Computed values

## first transition state in the aqueous cleavage of the B-O bond of B(OH)2-OSi(OH)3 (a cluster model of borosilicate glass) by F⁻, no further explicit waters, etchant at 1 mol/L, associative path; at this point: B-F forms
ωB97M-V/SMD//B3LYP-D4 results
Wiberg bond order (WBO) of the boron–oxygen bond to the leaving group: 0.89
central B atomic charge (IAO): 0.94 e
intrinsic atomic orbital (IAO) charge of the departing oxygen: -0.90 e
Wiberg bond order of the B–F bond being formed: 0.22